DFT results

compound; space group; functional; result
LaIn3; Pm-3m, #221; PET-OMAD-S (machine-learned potential); "shear modulus (Hill average) 27.34 GPa; Young's modulus (Hill average) 70.91 GPa; elastic constant C11 89.31 GPa; elastic constant C12 42.51 GPa; elastic constant C44 30.34 GPa; Poisson's ratio (Hill average) 0.297"
yttrium orthoscandate; P3m1, #156; LAK; volume 12.7 Å³ per atom